Simulation summary

Formula  System  Method  Remark  NQCC C_Q for ¹⁷O [MHz]
a-InGaZnO$_{4}$ (low density, 5.53 g/cc)  O atom (bonded to 1 In, 2 Ga and 1 Zn; 3.93 Å from the defect) at interstitial H (charge +1; as a hydroxyl; nearest metals Zn at 2.6 Å, In at 2.7 Å, In at 2.8 Å, Ga at 3.2 Å and Ga at 3.2 Å)  LAK on r²SCAN geometries  such values missed their lab check; a learned potential made the glass; includes a lasting rearrangement of the glass  2.26